DFT results

PBEsol predicts that a neutral Ga interstitial in Al5GaNP2As3 (Cm) (36-atom cell, from the pure elements) (remark: doubtful: it includes the strain energy of another functional's geometry) has a ΔEf of 1.30 eV.
r2SCAN gives WMo5(1 0 0) surface (C2/m, No. 12) (3.8 Å thick layer) a DOS within ~0.2 eV of EF of 1.092 states/eV per atom.